First-principles data

compound & case & theory & remark & molecular adsorption energy (negative if bound) [eV] \\
\hline
bare W(110) surface & Mo(CO)6 adsorbed on a full inhibitor layer of aniline (bound by aniline → C6H6N* + ½ H2; 2.7 per nm²), less one molecule per cell,, cell footprint 1.48 nm² & rev-vdW-DF2//r2SCAN+rVV10 & not checked against measurements & -0.47 \\
bare TiN(100) surface & MoCl5 adsorbed on a full inhibitor layer of 1,2-ethanedithiol (bound by ethanedithiol → C2H5S2* + ½ H2; 3.4 per nm²), less one molecule per cell,, cell footprint 1.78 nm² & optB88-vdW//r2SCAN+rVV10 & not checked against measurements; the reference layer relaxed to a lower form & -3.51 \\